Calculated properties

At the DFT-HSE06 level, an O vacancy with added N near the interface of amorphous SiO2 on amorphous InGaZnO4 (model 2) (1.2 Å into the amorphous InGaZnO4 from interface 1) (remark: one site in one model; the defect moves or rebonds away from this site; includes a wider rearrangement of the stack; an unsure charge correction; its depth differs with its charge; this method missed its lab check) shows a thermodynamic charge-state transition energy (+5/+4) measured from the valence band top of amorphous InGaZnO4 of 1.48 eV.